## Ge<sub>4</sub>MgNi<sub>3</sub>Y<sub>2</sub> (space group P-4m2, #115)
DFT (r2SCAN) results
resistivity times mean free path along worst axis: 33.5 ×10⁻¹⁶ Ω m²

## HfRh<sub>8</sub>Sb<sub>2</sub> (space group Immm, #71)
DFT (r2SCAN) results
resistivity times mean free path along worst axis: 26.2 ×10⁻¹⁶ Ω m²

## ordered Hf<sub>0.25</sub>Zr<sub>0.75</sub>V<sub>2</sub> (space group R3m, #160)
DFT (r2SCAN) results
resistivity times mean free path along worst axis: 13.7 ×10⁻¹⁶ Ω m²
spin polarisation of current: 11 %

## InPt<sub>2</sub>Sr<sub>6</sub> (space group Immm, #71)
DFT (r2SCAN) results
resistivity times mean free path along worst axis: 61.0 ×10⁻¹⁶ Ω m²
spin polarisation of current: -5 %

## RhIr8 (space group I4/mmm)
DFT (r2SCAN) results
resistivity times mean free path along worst axis: 4.62 ×10⁻¹⁶ Ω m²

## P<sub>2</sub>SSc<sub>3</sub> (space group Immm, #71)
DFT (r2SCAN) results
resistivity times mean free path along worst axis: 20.7 ×10⁻¹⁶ Ω m²

## Ba<sub>3</sub>Zn<sub>8</sub> (space group Immm, #71)
DFT (r2SCAN) results
resistivity times mean free path along worst axis: 28.0 ×10⁻¹⁶ Ω m²

## MgZr<sub>2</sub> (space group Cmcm, #63)
DFT (r2SCAN) results
resistivity times mean free path along worst axis: 47.6 ×10⁻¹⁶ Ω m²

## Ni<sub>2</sub>Sc<sub>3</sub>Y (space group C2/m, #12)
DFT (r2SCAN) results
resistivity times mean free path along worst axis: 37.0 ×10⁻¹⁶ Ω m²

## ordered CaAuIn<sub>0.5</sub>Al<sub>1.5</sub> (space group Cm, #8)
DFT (r2SCAN) results
resistivity times mean free path along worst axis: 32.7 ×10⁻¹⁶ Ω m²

## Al<sub>2</sub>NbPd<sub>3</sub> (space group P4/mmm, #123)
DFT (r2SCAN) results
resistivity times mean free path along worst axis: 12.3 ×10⁻¹⁶ Ω m²

## LaAu2AlSn (space group P4/nmm)
DFT (r2SCAN) results
resistivity times mean free path along worst axis: 21.9 ×10⁻¹⁶ Ω m²

## Ag<sub>2</sub>Ba<sub>6</sub>IrPd (space group R3, #146)
DFT (r2SCAN) results
resistivity times mean free path along worst axis: 40.5 ×10⁻¹⁶ Ω m²

## Fe<sub>4</sub>Si<sub>2</sub>Y (space group Pnnm, #58)
DFT (r2SCAN) results
resistivity times mean free path along worst axis: 21.6 ×10⁻¹⁶ Ω m²
spin polarisation of current: 66 %

## WNi5Ir6 (space group Immm)
DFT (r2SCAN) results
resistivity times mean free path along worst axis: 11.7 ×10⁻¹⁶ Ω m²
spin polarisation of current: -7 %

## CoIr<sub>9</sub>V<sub>2</sub> (space group P4/mmm, #123)
DFT (r2SCAN) results
resistivity times mean free path along worst axis: 24.4 ×10⁻¹⁶ Ω m²

## AlGe<sub>3</sub>Rh<sub>4</sub>Y<sub>2</sub> (space group P-4m2, #115)
DFT (r2SCAN) results
resistivity times mean free path along worst axis: 18.6 ×10⁻¹⁶ Ω m²

## SSeTa (space group R3m, #160)
r2SCAN+rVV10 results
resistivity times mean free path along worst axis: 596 ×10⁻¹⁶ Ω m²
spin polarisation of current: 9 %

## Au<sub>6</sub>GaSnSr<sub>2</sub> (space group Pmmn, #59)
DFT (r2SCAN) results
resistivity times mean free path along worst axis: 26.3 ×10⁻¹⁶ Ω m²

## Cu<sub>2</sub>GaSc<sub>2</sub> (space group P4/mbm, #127)
DFT (r2SCAN) results
resistivity times mean free path along worst axis: 16.1 ×10⁻¹⁶ Ω m²

## Mo<sub>3</sub>V<sub>2</sub>W<sub>2</sub> (space group C2/m, #12)
DFT (r2SCAN) results
resistivity times mean free path along worst axis: 9.69 ×10⁻¹⁶ Ω m²

## Cu<sub>4</sub>NaSb<sub>2</sub> (space group R-3m, #166)
DFT (r2SCAN) results
resistivity times mean free path along worst axis: 765 ×10⁻¹⁶ Ω m²

## AlInScZr (space group P4mm, #99)
DFT (r2SCAN) results
resistivity times mean free path along worst axis: 29.5 ×10⁻¹⁶ Ω m²
spin polarisation of current: 6 %

## Fe2NiAuN (space group P4/mmm)
DFT (r2SCAN) results
resistivity times mean free path along worst axis: 33.2 ×10⁻¹⁶ Ω m²